Computed values

crystal & system & method & remark & result \\
\hline
amorphous InGaZnO4 & In atom (bonded to 5 O at 2.05 to 2.30 Å), defect-free, quenched sample 4 & LAK on r²SCAN geometries & such values missed their lab check, which had only other elements; a learned potential made the glass; the sign means little, as η is near 1 & ¹¹⁵In NMR quadrupolar coupling parameter C_Q 239 MHz \\
pristine C54 TiSi$_2$(001) & C atom (bonded to 3 H and C; one of 2 alike) of intact adsorbed iPrOH, θ = 0.64 nm⁻² & PBEsol ΔSCF on r²SCAN+rVV10 geometries & not checked against measurements; the thin slab distorts; the surface is metastable, as it has a lower form; the hole is probably overscreened in this small cell & core-level C 1s binding-energy shift (relative to C bonded to 3 H and C in gaseous iPrOH, after adding the adsorbate-free surface's work function) -0.86 eV \\